Cs3NaBe2F8 (space group #164) by DFT-r2SCAN → nearest-neighbour Be–F distance 1.53 Å, nearest-neighbour Na–F distance 2.35 Å, nearest-neighbour Cs–F distance 2.92 Å
ScCu2In (space group #194) by DFT-r2SCAN → nearest-neighbour spacing d(Cu–Cu) 2.32 Å, nearest-neighbour Cu–In distance 2.64 Å, nearest-neighbour Sc–Cu distance 2.70 Å
Ni2Al2Se5 (space group #164) by r²SCAN+rVV10 → nearest-neighbour Al–Se distance 2.31 Å, nearest-neighbour Ni–Se distance 2.47 Å
C13H9Cl2N5OS2 (space group #2) by r²SCAN+rVV10 → nearest-neighbour C–H distance 1.08 Å, nearest-neighbour C–O distance 1.21 Å, nearest-neighbour C–N distance 1.30 Å, nearest-neighbour spacing d(C–C) 1.38 Å, nearest-neighbour C–Cl distance 1.73 Å, nearest-neighbour C–S distance 1.73 Å
Ni5SnAs2 (space group #71) by DFT-r2SCAN → nearest-neighbour Ni–As distance 2.32 Å, nearest-neighbour Ni–Sn distance 2.60 Å
Ba2PdAg3 (space group Fmmm) by DFT-r2SCAN → nearest-neighbour Pd–Ag distance 2.73 Å, nearest-neighbour Ba–Pd distance 3.46 Å, nearest-neighbour Ba–Ag distance 3.50 Å
KAuPSeS2 (space group #12) by r²SCAN+rVV10 → nearest-neighbour P–S distance 2.07 Å, nearest-neighbour P–Se distance 2.14 Å, nearest-neighbour Au–S distance 2.31 Å, nearest-neighbour K–S distance 3.36 Å
Ba4AgIn (space group C2/c) by DFT-r2SCAN → nearest-neighbour Ba–Ag distance 3.37 Å, nearest-neighbour Ba–In distance 3.62 Å
ErPtSn (space group P-62m) by DFT-r2SCAN → nearest-neighbour Pt–Sn distance 2.77 Å, nearest-neighbour Er–Pt distance 3.01 Å
Cs2(SH)I (space group P21/m) by r²SCAN+rVV10 → nearest-neighbour H–S distance 1.35 Å, nearest-neighbour H–I distance 2.94 Å, nearest-neighbour Cs–S distance 3.62 Å
Cu2HfGa (space group #225) by DFT-r2SCAN → nearest-neighbour Cu–Ga distance 2.66 Å, nearest-neighbour Cu–Hf distance 2.66 Å
K2Na3InO4 (space group #58) by DFT-r2SCAN → nearest-neighbour In–O distance 2.07 Å, nearest-neighbour Na–O distance 2.22 Å, nearest-neighbour K–O distance 2.78 Å
MgIn2Sn5 (space group #44) by DFT-r2SCAN → nearest-neighbour spacing d(Sn–Sn) 3.20 Å, nearest-neighbour spacing d(In–In) 3.21 Å, nearest-neighbour Mg–Sn distance 3.21 Å
Ca3Au9Sb2 (space group #71) by DFT-r2SCAN → nearest-neighbour spacing d(Au–Au) 2.66 Å, nearest-neighbour Au–Sb distance 2.79 Å, nearest-neighbour Ca–Au distance 3.16 Å
Li4ScCrO6 (space group #5) by r²SCAN+U → nearest-neighbour Cr–O distance 1.81 Å, nearest-neighbour Li–O distance 2.01 Å, nearest-neighbour Sc–O distance 2.05 Å
La2MgNi3Sb4 (space group #115) by DFT-r2SCAN → nearest-neighbour Ni–Sb distance 2.54 Å, nearest-neighbour Mg–Sb distance 2.74 Å, nearest-neighbour La–Sb distance 3.40 Å
BaPtIn2Sn (space group #107) by DFT-r2SCAN → nearest-neighbour Pt–Sn distance 2.65 Å, nearest-neighbour Pt–In distance 2.71 Å, nearest-neighbour Ba–Sn distance 3.56 Å
CaAg4Al8Si (space group #99) by DFT-r2SCAN → nearest-neighbour Ag–Si distance 2.48 Å, nearest-neighbour Ag–Al distance 2.58 Å, nearest-neighbour Ca–Si distance 3.24 Å
BaAg5Ga7 (space group #44) by DFT-r2SCAN → nearest-neighbour spacing d(Ga–Ga) 2.66 Å, nearest-neighbour Ag–Ga distance 2.70 Å, nearest-neighbour spacing d(Ag–Ag) 2.77 Å, nearest-neighbour Ba–Ga distance 3.38 Å
Sc6Ag2Al (space group #71) by DFT-r2SCAN → nearest-neighbour spacing d(Ag–Ag) 2.64 Å, nearest-neighbour Sc–Ag distance 2.69 Å, nearest-neighbour Sc–Al distance 2.94 Å
PbBi6PtI12 (space group #148) by r²SCAN+rVV10 → nearest-neighbour Bi–Pt distance 2.73 Å, nearest-neighbour Bi–I distance 3.10 Å, nearest-neighbour Pb–I distance 3.23 Å
CeMn(PO4)2 (space group #164) by r²SCAN+U → nearest-neighbour P–O distance 1.53 Å, nearest-neighbour Mn–O distance 2.14 Å, nearest-neighbour Ce–O distance 2.40 Å
Li3Pm2YS6 (space group C2/m) by DFT-r2SCAN → nearest-neighbour Li–S distance 2.70 Å, nearest-neighbour Y–S distance 2.74 Å, nearest-neighbour Pm–S distance 2.81 Å
C13H13FN2OS (space group P-1) by r²SCAN+rVV10 → nearest-neighbour H–N distance 1.02 Å, nearest-neighbour C–H distance 1.08 Å, nearest-neighbour C–O distance 1.24 Å, nearest-neighbour C–N distance 1.33 Å, nearest-neighbour C–F distance 1.35 Å, nearest-neighbour spacing d(C–C) 1.37 Å